Formula, Symmetry, System, measured, Functional, Remark, Result
Nb3Co3Ni5, Cm, -, -, GGA-PBE, -, density of states within about 0.4 eV of the Fermi energy 0.966 states/eV per atom; spin polarization near the Fermi level -7.12 %; largest atomic spin magnetic moment 0.222 μ_B; mixing energy relative to Nb3Co8 and Nb3Ni8 in the C2/m structure 17.11 meV per atom
Ga2AlPAs2, P3m1, -, -, PET-OMAD-S (machine-learned potential), -, formation enthalpy -0.38 eV/atom
AuAsP2Se7, C2, "atomically thin sheet, 1-layer", -, PBE+D3(BJ), doubtful, EA 4.19 eV
rutile SnO2, P4_2/mnm, "(110) surface, 16.8 Å slab", SnO2 (P42/mnm): electron affinity 4.5 eV, HSE06@PBE, -, EA 6.50 eV
ordered Sb2Se1.5Te1.5, C2/m, "atomically thin sheet, number of layers: 2", -, rev-vdW-DF2, -, EA 4.85 eV
ordered NiGe0.5Si0.5, Pmm2, "neutral V_Si center, supercell size: 32 atoms, reference: pure elements", -, r²SCAN, doubtful: it includes the strain energy of another functional's geometry, ΔE_f 2.19 eV
CSiO4, I4_1md, -, -, HSE06@PBE, -, calculated maximum gap around the Fermi energy 7.106 eV; calculated ε(lowest unoccupied) − ε(highest occupied) 7.106 eV
MgMnGe, P4/nmm, "(100) surface, 3.9 Å slab", -, vdW-DF-C09, -, net spin moment 1.10 μB/atom